{"formula": "Pb3SnIn2Fe6", "sg": "Imm2, orthorhombic", "case": "under 6 GPa", "xc": "DFT-HSE06", "remark": "not the ground state", "magnetic moment [μB per atom]": 1.32}
{"formula": "TiCa2O4", "sg": "P4122, tetragonal", "xc": "rigid-ion Morse (force field)", "remark": "without LO-TO splitting", "highest Γ-point phonon frequency [1/cm]": 772}
{"formula": "Fe3Pd", "sg": "Immm", "xc": "EAM (force field)", "bulk modulus [GPa]": 182}
{"formula": "HfV2N", "sg": "P4/nmm", "xc": "vdW-DF-cx", "V/N [A^3/atom]": 12.7}
{"formula": "HfMnCoPt", "sg": "Pmmm", "case": "+1% biaxial strain in the (001) plane, other dimensions held", "xc": "PBEsol+DMFT", "maximum long-time d-shell magnetic moment in the paramagnetic phase [Bohr magnetons]": 3.236, "largest instantaneous d-shell magnetic moment [Bohr magnetons]": 3.456}
{"formula": "MoSnS4", "sg": "Pmma, orthorhombic", "case": "+1.6% (010) biaxial strain, out-of-plane dimension fixed", "xc": "rev-vdW-DF2", "density of states N(E) averaged over approximately E_F ± 0.4 eV [states/eV per atom]": 0.362, "E_strain [meV/atom]": 3.938, "average of the two in-plane principal stresses (tension taken as positive) [GPa]": 2.080}
{"formula": "InGe", "sg": "F-43m, cubic", "xc": "AM05", "V/N [A^3/atom]": 29.0}
{"formula": "TaCa2N3", "sg": "C2/m, monoclinic", "xc": "SevenNet-0 (machine-learned potential)", "lowest zone-centre optic mode frequency (negative when imaginary) [1/cm]": -33.53}
{"formula": "ordered Hf1.5Ti0.5CSe", "sg": "P-3m1, trigonal", "xc": "DFT-r2SCAN", "density of states N(E) averaged over approximately E_F ± 0.4 eV [states/eV per atom]": 0.225}
{"formula": "Mg2SnF6", "sg": "P-62m, hexagonal", "xc": "SCAN", "m_h* (harmonic average over directions) [m_e]": 2.999}
{"formula": "AgTaO3 (silver tantalate)", "sg": "C2/m, monoclinic", "xc": "PBE0", "lowest photon energy hν with α ≥ 10 μm⁻¹ [eV]": 5.272, "reflectance at 589 nm [%]": 12.52, "refractive index at 589 nm": 2.095, "extinction coefficient κ (λ = 589 nm)": 0.000, "refractive index at 193 nm": 2.493, "extinction coefficient κ (λ = 193 nm)": 0.698}
{"formula": "Pd2Cu2Ag3", "sg": "Cm", "xc": "DFT-r2SCAN", "theoretical E_gap [eV]": 0.00}
{"formula": "GaRuMn2", "sg": "P4/mmm, tetragonal", "case": "under 4 GPa", "xc": "DFT-r2SCAN", "V/N [A^3/atom]": 13.4}
{"formula": "C2I4O2Pt2", "sg": "C2/c", "case": "at 2 GPa", "xc": "HSE06+D3(BJ)", "V/N [A^3/atom]": 24.3}
{"formula": "Gd2C (digadolinium carbide)", "sg": "R-3m, rhombohedral", "xc": "DFT-HSE06", "V/N [A^3/atom]": 24.0}
{"formula": "Hf5Ta4", "sg": "P-3m1, trigonal", "xc": "SevenNet-0 (machine-learned potential)", "bulk modulus [GPa]": 134}